Computed values

We ran WC on GaCuO₂ (P3m1, #156) (remark: doubtful: it includes the strain energy of another functional's geometry) and found that its energy of formation is -1.1 eV per atom.